DFT (PBEsol) predicts that rutile-structured TiO2 with 4 lanthanum substituted for titanium and 2 missing oxygen atoms per 8 formula units (lowest arrangement found, stress-free, space group Cc) (remark: not checked against measurements; the rutile cell is probably only metastable; the rutile cell is partly reconstructed) has a min. optical phonon freq. at Γ (22 atoms/cell, no NAC) of 70 1/cm and an ω_max(Γ) (optical modes, 22-atom cell, no LO-TO splitting) of 800 1/cm. HISS + one-dimensional multiphonon theory with HSE06 coupling gives a vacancy of O next to a vacancy of O in InGaZnO4 (space group P2/m) (with its cations ordered, on the O site with 2 Ga + 2 Zn neighbours at a mean 1.99 Å and the O site with 2 Ga + 2 Zn neighbours at a mean 1.99 Å, net spin 1 μB at charge +1 and 0 μB at charge 0, in a metastable form at charge +1) (remark: one charge is never the lowest (negative U); other routes probably dominate; such values missed their lab check badly, and real capture can be far faster) an electron-capture cross section of the +1 charge state at 300 K, direct multiphonon process of 1.4e-16 cm².